Within r2SCAN+rVV10, KNiBr3 (Pnma) is found to have a ΔHf of -1.2 eV per atom.